Calculated properties

ωB97M-V//ωB97X-D3(BJ) run on gas-phase dissociative ionization e⁻ + LaCp2(SiH3) → LaCp(SiH3)⁺ (rearranged) + Cp + 2 e⁻ (remark: not checked against measurements) finished: thermochemical onset at 0 K = 9.31 eV
transition-state theory with Eckart tunneling on r²SCAN-D4//ωB97X-D3(BJ) run on vapor-phase conversion of PtCl2(CO)2 into PtHCl2F(CO)2 via HF oxidative addition (remark: the same calculation in ωB97M-V missed its lab check on rates; a far lower saddle may exist; may be far slower at low pressure) finished: log10 of the bimolecular rate constant in cm³/(molecule·s) at 100 °C (high-pressure limit) = -49.6, log10 of the bimolecular rate constant in cm³/(molecule·s) at 200 °C (high-pressure limit) = -41.8, log10 of the bimolecular rate constant in cm³/(molecule·s) at 300 °C (high-pressure limit) = -36.7, log10 of the bimolecular rate constant in cm³/(molecule·s) at 400 °C (high-pressure limit) = -33.1
PBEsol on HSE06 geometries run on monoclinic hafnium(IV) oxide, nearest-neighbor Zr(Hf)–Si(Hf) pair, charge state +1, total spin 1/2, approximate point group C1 finished: spin population summed over all Hf atoms = -0.01 electrons, spin population summed over all O atoms = 1.01 electrons, spin population summed over all Si atoms = -0.01 electrons, spin population summed over all Zr atoms = 0.00 electrons
ωB97M-V/C-PCM//B3LYP-D4 run on aqueous HF cleavage of the Si-O bond of Si(CH3)2-O in the ring cluster Si(CH3)2O(SiH2O) (model of a low-k organosilicate dielectric), 3 added explicit waters, c(etchant) = 1 mol/L, along the associative path (remark: this method missed its lab check) finished: G(reactant complex) − G(separated reactants) at 25 °C = 26.2 kJ/mol, Gibbs energy ΔG of the post-reactive complex relative to the reactants at infinite separation (25 °C) = -93.2 kJ/mol
PW6B95-D3(BJ)//ωB97X-D3(BJ) run on gas-phase AlF3 + Ga(CH3)3 ligand-exchange product complex before dissociation into Al(CH3)F2 and Ga(CH3)2F, in the singlet electronic state (remark: not checked against measurements) finished: enthalpy relative to the separated reactants at 298 K = -162.8 kJ/mol
r²SCAN+rVV10 run on Pt (111) surface, no adsorbates, etch step XeF2(g) → F (on 1 Pt) + XeF (on 1 Pt) (XeF2 breaking its Xe-F bond), periodic surface cell, 1.07 nm² in area (remark: a structure isn't fully relaxed) finished: atomic charge of the reacting Pt atom at the transition state from Bader analysis = 0.19 e, atomic charge of the reacting Xe atom at the transition state from Bader analysis = 0.88 e, atomic charge of the reacting F atom at the transition state from Bader analysis = -0.60 e
HSE06 on r²SCAN geometries run on amorphous In-Ga oxide (In:Ga = 1:2), O atom (bonded to 2 In and 1 Ga; 3.56 Å from the defect) at an O vacancy (charge +2; the missing O was bonded to 2 In and 1 Ga; nearest metals In at 2.1 Å, Ga at 2.2 Å, In at 2.5 Å, In at 2.9 Å and In at 3.1 Å) (remark: such values missed their lab check; a learned potential made the glass; includes a lasting rearrangement of the glass) finished: ¹⁷O quadrupole coupling constant (C_Q) = 5.70 MHz
optB88-vdW//rev-vdW-DF2 run on reaction Rh(acac)(cod)* → Rh(acac)* + cod* on Rh(111) precovered with 4.5 C2H5 per nm², 1.57 nm² cell, acac: acetylacetonate, cod: 1,5-cyclooctadiene (remark: the same calculation in rev-vdW-DF2 missed its lab check on clean surfaces' barriers; the clean surface's value is doubtful; it binds differently on the clean surface) finished: ETS(covered) − ETS(clean), both relative to the gas phase = 2.59 eV
PBEsol run on isolated Sb adatom at a close-packed step edge of Cu(100) (remark: the same calculation in r2SCAN+rVV10 missed its lab check on barriers) finished: migration barrier on the upper terrace, by hopping = 0.690 eV, migration barrier along the step bottom, by hopping = 0.302 eV, hopping barrier for interlayer transport down the step, measured from the upper-edge site = 1.206 eV, ΔEES for the hopping mechanism, ETS(descent) − ETS(terrace) = 0.468 eV, Ea for step descent by exchange (initial state at the upper step edge) = 0.607 eV, Ehrlich–Schwöbel barrier via atomic exchange (saddle-point energy at the step minus that on the terrace) = -0.131 eV
LAK on r²SCAN geometries run on amorphous ternary oxide containing indium and zinc in a mole ratio of 1 to 1, O atom (bonded to 1 In and 2 Zn; 3.14 Å from the defect) at an O vacancy with one H 3.6 Å away (charge -1; as H on metal; the missing O was bonded to 1 In and 3 Zn; the metals nearest to the vacant site are In at 2.0 Å, Zn at 2.1 Å, In at 2.4 Å, In at 2.6 Å and Zn at 3.1 Å) (remark: such values missed their lab check; a learned potential made the glass; it may ionize in a larger cell; metals trap two of the electrons, and in HSE06 such forms are almost never as stable as charge +1) finished: ¹⁷O quadrupole coupling constant (C_Q) = 3.68 MHz
r²SCAN+rVV10//rev-vdW-DF2 run on bulk solid Fe(C6H4NS)(C5H5), molecular crystal, orthorhombic, sp. gr. Pnma, 4 f.u. per unit cell (remark: the same calculation in rev-vdW-DF2 missed its lab check on differences between like compounds; melting and decomposition are ignored) finished: log₁₀(P_sat/Pa) at 25 °C = -2.8, log₁₀(P_sat/Pa) at 75 °C = -0.1, log₁₀(P_sat/Pa) at 125 °C = 1.9, log₁₀(P_sat/Pa) at 175 °C = 3.4, temperature at which the vapour pressure of the solid reaches 1 Torr = 405 K
RPBE run on Ge at the coincidence interface of Mo(110) with Si-terminated 3C-SiC(111), one solute atom per 0.84 nm², matched at 6:5 surface cells, rotated by 19.5°, SiC strained by 2.3% and 0.2% (remark: the same calculation in r2SCAN missed its lab check; an idealized interface, with no sites tried inside the SiC) finished: Rice-Wang change in work of separation per solute atom, solute on the Mo fracture surface (negative if embrittling) = -1.52 eV
PBEsol on rescaled r²SCAN geometries run on hexagonal zirconium boride (#191), bound F–vacancy pair, with the vacancy on the Zr site,, vacancy creation plus F insertion beside 1 B, HF dissociating to supply F and give off H2, removed Zr at the pure element's chemical potential (remark: not checked against measurements) finished: E_sol (no ZPE) = 8.10 eV, energy of solution corrected for zero-point vibrations using r2SCAN frequencies = 8.05 eV
RPBE run on O diffusion along the coincidence interface of Ir(111) with TiN(001), surface cell ratio 16:11, misorientation 4.3°, ε1 = 3.6% and ε2 = 0.3% in TiN (remark: the same calculation in r2SCAN missed its lab check; an idealized interface) finished: substitutional O energy relative to the most stable O site there = 0.00 eV, interstitial O energy relative to the most stable O site there = 0.20 eV
HSE06 on r²SCAN+rVV10 geometries run on HfO2:Sn (Pca2₁, Sn on 6.25% of cation sites), (111) epitaxial film, biaxial strain of 0%, alloy modelled by one Hf30Sn2O64 SQS, spatially uniform switching by oxygen transit through the metal planes, via Pbcm finished: theoretical VBM–CBM gap (at the transition state) = 5.44 eV
LAK + Landauer transport run on Ag impurity at the bcc W Σ5 (310)[001] symmetric tilt GB, occupying W lattice sites, 3.15 solutes per nm² (remark: the same calculation in r2SCAN missed its lab check on pure metals' clean boundaries; may not be converged) finished: impurity-induced excess boundary resistance (resistance × area) = 0.7 fΩ m², specific resistance (resistance × area) = 1.98 fΩ m², mean probability of electron backscattering at the interface = 60.3 %, Landauer G/A = 0.3043 ×10¹⁵ S/m²